Calculated properties

When ordered BaTe$_{0.25}$Se$_{0.75}$ (R-3m) is calculated with DFT-PBEsol, the average electron effective mass is 0.39 m₀.
We ran DFT-PBEsol on Ti$_3$Cu (Pm-3n) and found that its isotropic Poisson ratio (VRH) is 0.304, its longitudinal sound speed in the polycrystalline material is 6.073 km/s, its transverse acoustic velocity v$_T$ in polycrystalline form is 3.220 km/s and its Debye temperature (elastic) is 434.9 K.
When PbC$_2$N$_2$S$_2$ (P-1) is calculated with DFT-r2SCAN, the calculated electronic band gap is 3.14 eV.
We ran DFT-HSE06 on CaNiRuSi$_2$ (I-4m2) and found that its V/N is 15.8 Å³/atom.
We ran G0W0+BSE on TlTaF$_6$ (R-3m) and found that its binding energy of the lowest Q = 0 exciton is 2.274 eV, its first bright exciton energy E$_X$ is 7.363 eV and its RI at 589 nm (incl. excitons) is 1.607.
When Mg2PH (R-3m) is calculated with PET-OMat-S (machine-learned potential) (remark: doubtful: it relaxed to a cell whose proportions differ from the given one's by over 8%), the V/N is 15.3 Å³/atom.
We ran PET-OMat-S (machine-learned potential) on LiCuGa2Se4 (I-42m) and found that its frequency of the lowest Γ-point optical mode (negative values denote imaginary frequencies) is 66.70 1/cm.
When WZrS$_2$Se$_2$ (P3m1) (biaxially strained by +0.8% in the (0001) plane) is calculated with DFT-HSE06, the calculated electronic band gap is 0.00 eV.